DFT results

crystal; symmetry; case; theory; remark; substitutional energy [eV]
ZrTi2N3; P-3m1; P substituting for N (site 2 of 4), 1 in 24; r2SCAN+D3(BJ)-ATM; doubtful: it includes the strain energy of another functional's geometry; 3.58
ZrRuI6; P31m, no. 157; point defect Y(Zr), 1-in-6 replacement; SCAN+rVV10; doubtful: it includes the strain energy of another functional's geometry; -0.65
tetragonal SrHfO3; -; point defect Ru(Hf), 1-in-6 replacement; r2SCAN+rVV10; doubtful: it includes the strain energy of another functional's geometry; 8.26
CaGa4; I4/mmm, no. 139; point defect Na(Ca), 1-in-9 replacement; HSE; -; 1.14
Zr3AlC2 MAX phase; -; point defect Hg(Al), 1-in-6 replacement; r²SCAN; -; 0.33
Chevrel-phase Mo3S4; -; point defect Cl(S) (3-fold site), 1-in-16 replacement; r²SCAN; -; -0.55
LiHfPtAl; F-43m, no. 216; point defect Ge(Al), 1-in-8 replacement; SevenNet-l3i5 (machine-learned potential); -; 0.49
BeHg5Te6; Cm, no. 8; point defect Au(Hg) (site 1 of 3), 1-in-15 replacement; SOGGA; -; 0.63
Sc4AuZnGa2; R-3m; Cd substituting for Zn, 1 in 4; r²SCAN; -; 0.27
ordered In0.5Ga0.375Al0.125Sb; Pm, no. 6; point defect Hg(Ga) (site 1 of 3), 1-in-6 replacement; r²SCAN; -; 0.82
ordered GaTe0.375Se0.5S0.125; P1, no. 1; point defect As(Te) (site 1 of 3), 1-in-6 replacement; HSE06+D3(BJ); doubtful: it includes the strain energy of another functional's geometry; 1.08
LaPd6Si4; P-6m2, no. 187; point defect Ge(Si) (9-fold site), 1-in-12 replacement; r2SCAN+rVV10; -; 0.47
2H-MoS2; P6_3/mmc, no. 194; point defect Na(Mo), 1-in-18 replacement; vdW-DF2; doubtful: it includes the strain energy of another functional's geometry; 3.89
CaSn2O4; Imma; Sb substituting for Sn (6-fold site), 1 in 8; SevenNet-0 (machine-learned potential); -; 1.23
SiO2; C2/m; Ge substituting for O (site 8 of 8), 1 in 24; MACE-MPA-0 (machine-learned potential); -; 7.19
K2YScTe4; P2/m, no. 10; point defect P(Te) (next to 3 K, 1 Sc and 2 Y), 1-in-16 replacement; HSE; doubtful: it includes the strain energy of another functional's geometry; 2.12
Mg2LaPd; Cmcm, no. 63; point defect Al(Mg), 1-in-12 replacement; HSE; -; -0.49
A15 Nb3Ge; -; point defect Co(Ge), 1-in-8 replacement; HSE; -; 2.34
In3Au3PdSn2; P3m1, no. 156; point defect As(Sn) (10-fold site), 1-in-8 replacement; r2SCAN+SOC; doubtful: it includes the strain energy of another functional's geometry; 0.55
VAu3; I4/mmm, no. 139; point defect Ni(Au) (site 1 of 2), 1-in-24 replacement; r²SCAN; -; 0.37
MgAg2GeO4; I-4; Ga substituting for Mg, 1 in 4; HSE; doubtful: it includes the strain energy of another functional's geometry; 2.12
LaPtAl; Pnma; Zn substituting for Pt, 1 in 8; PET-OMat-S (machine-learned potential); -; 2.18
Cd3Zn4O7; Cm; Cu substituting for Zn (site 3 of 4), 1 in 12; r²SCAN; -; 2.44
Ga4AlP3Sb2; Cm; Ge substituting for Ga (site 2 of 4), 1 in 12; GGA-PBEsol; -; 1.22
wurtzite-stannite Cu2HgGeS4; Pmn2_1, no. 31; point defect Si(Ge), 1-in-4 replacement; HSE; doubtful: the cell isn't fully relaxed; -0.93
Rb2ScAgF6; I4/mmm, no. 139; point defect Cl(F), 1-in-18 replacement; HSE; doubtful: it includes the strain energy of another functional's geometry; 2.17
IrRhNiAl3; P3m1, no. 156; point defect Zn(Al) (next to 3 Ir, 2 Ni and 3 Rh), 1-in-18 replacement; r²SCAN; doubtful; 1.04
Hf2Zr2WC5; R3m, no. 160; point defect Mo(Hf) (site 2 of 2), 1-in-6 replacement; HSE; doubtful: the cells may differ in a second way, such as a distortion that only some of them made, so their differences needn't come from the stated change; 2.24
CaWO4; I41/a; Sn substituting for Ca, 1 in 8; r²SCAN; -; 5.66
β-Li3PO4; -; point defect Br(O) (site 3 of 3), 1-in-16 replacement; GGA-PBEsol; -; 6.20
ZrTiTe4; P2/m; Sc substituting for Ti, 1 in 4; DFT-LDA; -; -0.97
C54 TiSi2; Fddd; Pb substituting for Ti, 1 in 12; AM05; doubtful: it includes the strain energy of another functional's geometry; 6.06